| Formula | Case | Method | Remark | Result |
|---|---|---|---|---|
| bare Ge(100) in the p(2×2) buckled-dimer reconstruction | C atom (bonded to 3 H and Si; one of 3 alike) of intact adsorbed SiMe3(NMe2), adsorbed at an areal density of 0.78/nm² | HSE06 ΔSCF on r2SCAN+rVV10 geometries | its lab check passed, but had no case like this | C 1s core-level binding energy (CLBE, from the surface's pre-adsorption vacuum level, aligned to one measured peak) 289.47 eV |
| the gas-phase dissociative ionization e⁻ + Si2H4 → Si2H3 + H⁺ + 2 e⁻ | parent molecule: disilene | ωB97M-V//ωB97X-D3(BJ) | not checked against measurements | thermochemical threshold at 0 K 16.73 eV |
| amorphous In-Ga-Zn-O (In:Ga:Zn = 10:1:1) | O atom (bonded to 3 In; to 4 In without the defect; 1.78 Å from the defect) at an O vacancy (charge +2; the missing O was bonded to 3 In; nearest metals In at 1.9 Å, In at 2.2 Å, In at 2.6 Å, In at 3.5 Å and In at 3.7 Å) | r2SCAN | such values missed their lab check; a learned potential made the glass; the structure isn't a minimum in HSE06; includes a lasting rearrangement of the glass | NQCC C_Q for ¹⁷O 4.45 MHz; quadrupolar asymmetry parameter ηQ 0.14 |
| dissociation of adsorbed CH3C(C)OH into adsorbed CH2C(C)OH and H on Ir(211) | - | rev-vdW-DF2 | - | C–H distance in the transition state, breaking bond 1.41 Å; abs(ν_imag) at the TS, rigid slab 702 1/cm; net atomic Bader charges summed over the adsorbate in the transition state -0.28 e; ZPE difference between transition state and initial state -0.15 eV |
| a-Si3N4 with 4.3 NH2/nm² and 4.3 NH/nm² | reaction MoF6 → MoF5* + F* (opening one of the surface's Si-N bonds), 1.16 nm² slab cell, gas phase at 10 Pa | transition-state theory on rev-vdW-DF2//r2SCAN+rVV10 | this method missed its lab check on sticking probabilities; its edge-sharing tetrahedra may be unusually reactive; one patch of a glass that a learned potential made; the slab has a lower form; with estimated vibrations | Arrhenius activation energy for reaction from the adsorbed state (250 °C) 0.48 eV; common logarithm of the forward reaction rate coefficient (per second, from the adsorbed state) at 250 °C 8.4; log10 of the backward rate constant (s⁻¹) at 250 °C 1.1; log10(r_fwd / s⁻¹) per site at 250 °C, reverse reaction neglected 2.9 |
| noncentrosymmetric orthorhombic Pca2₁ polymorph of HfO2 | (011) film, εxx = εyy = -1% | LDA | not checked against measurements | unit-cell parameter a 5.131 Å; lattice constant b 4.979 Å; c-axis lattice parameter 4.991 Å |
| H-free amorphous silicon oxycarbide with 9 at.% C (Si42C10O64 model) | one Ne atom, at the minimum-energy site of one simulation cell, centre 2.92 Å from the closest atom of the guest-free glass, closest contact Ne···O = 2.92 Å | PBE0-D3(BJ) on r2SCAN+rVV10 geometries | not checked against measurements; the glass is a bond-switching model | energy of solution from the gas phase (negative if energetically favourable) -0.07 eV |
| InGaZnO4 in the amorphous phase | In atom (neighbours O at 2.07, 2.09, 2.11, 2.12 and 2.30 Å; nearest metal Zn at 3.02 Å; 5.78 Å from the defect) at an O vacancy holding one H (charge 0; as H on metal; the missing O was bonded to 1 Ga and 2 Zn; nearest metals Zn at 1.9 Å, Ga at 1.9 Å, Zn at 2.2 Å, Ga at 2.8 Å and Zn at 2.9 Å) | LAK on r2SCAN geometries | not checked against measurements; a learned potential made the glass; the structure isn't a minimum in HSE06; the isotropic part lacks core polarization; this form is never the stable one in HSE06 | isotropic ¹¹⁵In HFCC 34.5 MHz; principal ¹¹⁵In hyperfine coupling constant of least magnitude 30.7 MHz; ¹¹⁵In hyperfine interaction along the principal axis of second-strongest coupling 31.3 MHz; ¹¹⁵In HFCC (largest-magnitude principal component) 41.3 MHz |
| SiMe3(NMe2) adsorbed on bare α-quartz SiO2(0001), closed by siloxane bridges | coverage 0.70 × 10¹⁴ cm⁻², molecular state | r2SCAN+rVV10 | - | shortest nonbonded H···O distance between adsorbate H and surface O 2.55 Å |
| interstitial hydrogen in amorphous gallium zinc oxide (Ga:Zn = 1:2) | EF at CBM, ½H2 as reference state, 156-atom structure no. 2 | HISS | a learned potential made the glass; the activation energy is too high, to judge by measurements | E_form,min + E_mig (long-range), charge +1 0.93 eV |
| single ruthenium solute atom on a substitutional site 3.6 Å below the (100) surface of copper | - | rev-vdW-DF2 | - | Ru z-coordinate relative to the top atoms of the clean slab (positive towards vacuum) -3.56 Å; distance of Ru from the ideal lattice position 0.00 Å; closest ruthenium–copper contact distance 2.56 Å; Bader effective charge of Ru -0.21 e; maximal displacement magnitude among host atoms 0.07 Å |
| amorphous In-Ga-Zn-O (In:Ga:Zn = 1:4:1) | In atom (neighbours O at 2.07, 2.12, 2.15, 2.16 and 2.26 Å; nearest metal Zn at 3.14 Å; 6.0 Å from the defect) at an O vacancy holding one H (charge 0; as H on metal; the missing O was bonded to 1 In, 2 Ga and 1 Zn; nearest metals Ga at 1.8 Å, Zn at 2.1 Å, In at 2.3 Å, Ga at 2.5 Å and Ga at 3.5 Å) | r2SCAN | a learned potential made the glass; it may ionize in a larger cell; this form is never the stable one in HSE06 | s-projected atomic spin population (PAW sphere) 0.003 electrons; on-site p spin magnetisation within the PAW radius 0.000 electrons; d-projected spin population within the atomic PAW sphere 0.000 electrons |
| gas-phase dissociation Ru(CO)3(CNMe) → Ru(CO)2(CNMe) + CO | CNMe: methyl isocyanide | ωB97M-V//ωB97X-D3(BJ) | not checked against measurements | bond dissociation energy (BDE) at 0 K 1.65 eV |
| bare Cu(111) vs. methylated a-SiO2 as a SiOCH model (2.8 nm⁻² Si-CH3, 1.4 nm⁻² OH) | initial uptake of bis(cyclopentadienyl)ruthenium after the inhibitor butylphosphonic acid (100 Pa; a layer with a one-molecule gap in each cell wherever it stays, which leaves SiOCH with none), precursor pressure of 10 Pa | transition-state theory on rev-vdW-DF2//r2SCAN+rVV10 (no better than guessing on published processes) | this method missed its lab check on sticking probabilities; first steps on ideal surfaces, not a film's selectivity; one patch of a glass that a learned potential made; the limits are for a further step that takes 1 s or no time; the slab may have a lower form; this approach missed its lab check on selectivity; uptake on Cu(111) is rough; uptake on SiOCH may be too low | lower bound on the base-10 logarithm of the uptake rate on Cu(111) relative to SiOCH at 150 °C -19.1; maximum log10 ratio of uptake rates, Cu(111) over SiOCH, at 150 °C (upper bound) -17.5 |
| formation of Ti(N(CH3)2)2Cl* and AlH2Cl* from Ti(N(CH3)2)2Cl2* and AlH2* on the Al termination of Al3Ti(110) | - | rev-vdW-DF2 | - | Ti–Cl distance in the transition state, breaking bond 3.40 Å; TS Cl···Al distance (bond formation) 3.81 Å; abs(ν_imag) at the TS, rigid slab 85 1/cm; net atomic Bader charges summed over the adsorbate in the transition state -2.49 e; ZPE difference between transition state and initial state -0.02 eV |
| N on O's site in amorphous In-Ga oxide (In:Ga = 1:2) | at an O site originally bonded to Ga at 1.84 Å, In at 2.11 Å, In at 2.19 Å, Fermi level at the conduction band minimum, against ½N2 and ½O2 | r2SCAN | a learned potential made the glass; not checked against measurements, and a related check on crystals missed; one site in one model | E_f (q = -1) 3.78 eV |